NiFeB₂ [Amm2], under uniaxial strain of -0.75% in the [100] direction / PBE / density of states within about 0.2 eV of the Fermi level 0.383 states/eV per atom / mean Fermi velocity 3.492 10⁵ m/s / spin polarisation near the Fermi level 8.53 % / largest spin moment on one atom 1.205 μB / energy relative to the unstrained cell 0.406 meV/atom / uniaxial stress, positive in tension -2.261 GPa
Fe2Co3PtNi6 [Pm] / WC / net moment 1.21 μB/atom
CuCr₂O₄ (copper chromite) [Imma] / revPBE / net moment 0.00 μB/atom; vs experimental value: CuCr2O4 (spinel): saturation moment per atom 0.103 μB
HfSnO4 [R-3m] / PBEsol / calculated band gap 2.27 eV